Simulation summary

* α-ThSi2-type lanthanum disilicide: DFT (r2SCAN) density of electronic states g(E) within roughly 0.2 eV on either side of the Fermi level 0.423 states/eV per atom, polarization-averaged intraband plasma energy 4.971 eV, ħω_p,ab 5.089 eV, bare c-axis plasma frequency ω$_p$,c 4.726 eV, bulk resistivity × MFP, directional mean 14.63 10⁻¹⁶ Ω m², basal-plane ρλ 13.97 10⁻¹⁶ Ω m²